Calculated properties

DFT (r2SCAN) gives the (211) surface of A15 Nb3Ga (Pm-3n) a work function of 3.89 eV.
DFT (r2SCAN) predicts that the (110) surface of L10 PdAu (P4/mmm) has a work function of 5.31 eV.
DFT (r2SCAN) predicts that NiRhB(001) (C2/m, #12) (non-spin-polarized) has a work function of 4.60 eV.
DFT (r2SCAN) gives the (210) surface of Ti6InBi (Pm-3) a work function of 3.89 eV.
DFT (r2SCAN) gives SrMgZnSn₂(112) (P4/nmm, #129) a work function of 3.91 eV.
DFT (r2SCAN) predicts that the (001) surface of ZrSiPo (P4/nmm) has a work function of 4.58 eV.
DFT (r2SCAN) predicts that Ho₂Mo₂C₃(311̄) (C2/m, #12) has a work function of 3.54 eV.
DFT (r2SCAN) predicts that the (11-20) surface of ThMnCo4 (P-6m2) has a work function of 3.87 eV.
DFT (r2SCAN) predicts that Ta₄C₃(311̄) (C2/m, #12) has a work function of 3.69 eV.
DFT (r2SCAN) gives Zr₄NiCu(100) (I422, #97) (non-spin-polarized) a work function of 3.69 eV.
DFT (r2SCAN) gives ZrRu₃C(111) (Pm3̄m, #221) a work function of 5.01 eV.
DFT (r2SCAN) predicts that SrCaZn(001) (Pnma, #62) has a work function of 2.59 eV.
DFT (r2SCAN) predicts that the (110) surface of Co2VSi (Fm-3m) has a work function of 4.65 eV.
DFT (PBEsol) gives YNi₂Ga₅(110) (Immm, #71) (non-spin-polarized) a work function of 3.74 eV.
DFT (r2SCAN) predicts that Ca₃Zn₃Ga₂(010) (Cmcm, #63) has a work function of 2.65 eV.
DFT (r2SCAN) predicts that the (111) surface of Nb6AlSn (Pm-3) has a work function of 3.81 eV.
DFT (r2SCAN) predicts that Zr₅CuSb₃(0001) (P6₃/mcm, #193) has a work function of 3.26 eV.
DFT (r2SCAN) predicts that FeCoB₃(131) (Cmcm, #63) has a work function of 4.89 eV.
r²SCAN+rVV10 gives the (103) surface of Pr3GaTe2 (Fddd) a work function of 3.52 eV.
DFT (r2SCAN) predicts that BaAg₂Zn₃(111) (Cmcm, #63) has a work function of 2.76 eV.
DFT (r2SCAN) predicts that TiCo₃Ga₂(112̄0) (P3̄m1, #164) has a work function of 4.60 eV.
DFT (PBEsol) gives CoAl₆(201) (Cmcm, #63) (non-spin-polarized) a work function of 4.19 eV.
DFT (r2SCAN) gives the (021) surface of YAgIn2 (Cmcm) a work function of 3.50 eV.
r²SCAN+rVV10 predicts that LiTi₂S₄(311) (C2/m, #12) has a work function of 4.67 eV.